amorphous GeSe, reaction Ge-Se + NH3 → Ge-NH2 + H-Se of one molecule with one Ge-Se bond, at one 2.4 Å bond picked as typical, with the attacked Ge bonded to 2 Se and 2 Ge, and the leaving Se to 2 Ge at an angle of 94° to the bond, with the molecule beside it, before it reacts by r2SCAN+rVV10 (remark: a learned potential made the glass; other bonds change too) => d(Ge–Se) between the attacked and leaving atoms 2.42 angstrom, Ge···N separation of the attacked centre and the guest molecule's N 3.45 angstrom, internuclear distance r from the transferred H to the N of the attacking molecule 1.02 angstrom, r(leaving Se···transferred H) 4.12 angstrom
a-GeSe2, reaction Ge-Se + HBr → Ge-Br + H-Se of one molecule with one Ge-Se bond, at one 2.51 Å bond picked as typical, with the attacked Ge bonded to 3 Se and 1 Ge, and the leaving Se to 3 Ge at angles of 105° and 111° to the bond, in the product by r2SCAN+rVV10 (remark: a learned potential made the glass) => d(Ge–Se) between the attacked and leaving atoms 3.74 angstrom, Ge···Br separation of the attacked centre and the guest molecule's Br 2.41 angstrom, internuclear distance r from the transferred H to the Br of the attacking molecule 2.30 angstrom, r(leaving Se···transferred H) 1.49 angstrom